We ran rev-vdW-DF2 on WO adsorbed on the Si-terminated (112) surface of tetragonal WSi$_{2}$ precovered with Si at 16.9 nm⁻² (cell cross-section 1.24 nm^2) (remark: the surface itself rearranges; the layer rearranges into a lower form than its reference) and found that its nearest surface Si distance from adsorbate W is 2.45 Å, its nearest-neighbor distance from adsorbate W to surface W is 3.02 Å, its nearest surface Si distance from adsorbate O is 1.67 Å and its length of the W–O bond in the adsorbed state is 2.04 Å.